r2SCAN predicts that Ca₂IrNiO₆(10-1) surface (P2₁/c, No. 14) (remark: may be polar) has a specific surface energy of 1.37 J m⁻².